Calculated properties

## Zn₅S₂SeTe₂ (Cm)
r2SCAN+rVV10 results
heat of formation: -0.75 eV per atom

## cubic perovskite strontium metasilicate, pressure: 5 GPa
SG4 results
static ε_r: 17.0
expt.: SrSiO3 (C2/c) at ambient pressure: static permittivity = 7 (approximate value)